First-principles data

compound  space group  case  functional  result
(1 0 7)-oriented orthorhombic Ba3Sr4O7 surface  Immm  -  band alignment in G0W0 (on r2SCAN's bands)  ionisation energy of the most stable surface (G₀W₀) 4.66 eV; EA (G0W0) 0.18 eV
tetragonal Rb2NiO2  I4/mmm  -  r2SCAN+rVV10  crystal density 3.96 g/cm3; ΔE vs. competing phases -22 meV atom⁻¹; cohesive energy per atom 3.78 eV per atom
(0 1 0)-oriented monoclinic Ag2CdSnSe3S surface  Cm  -  DFT (r2SCAN)  ΔE_ads(NH3) at the r²SCAN level -1.11 eV
(1 0 0)-oriented cubic Cr2Ir surface  Fd-3m  spin polarisation off  DFT (r2SCAN)  E_surf 3.46 J/m2